Simulation summary

S atom adsorption on the (0001) surface of Ru [No. 194] (unreconstructed, with the B step (close-packed, with a triangular microfacet), on the vicinal (01-19) surface with terraces 10.5 Å wide on average, between A and B steps in turn, one S per 8.1 Å of step, with S in the terrace's middle, in an fcc hollow, bonded to 3 Ru of the terrace) was studied in DFT (PBEsol) (remark: not checked against measurements), where its E − E(most stable terrace site) equals 0.13 eV.